DFT results

MACE-MPA-0 (machine-learned potential) predicts that MgZnAl4S8 (F-43m) has a mean atomic volume of 18.7 Å3/atom.